DFT results

crystal	symmetry	theory	calculated bandgap energy [eV]
Zn2NiO3	P-3m1	HSE	2.8
Pb2HfTaO6	Fm-3m	GGA-PBE	0.0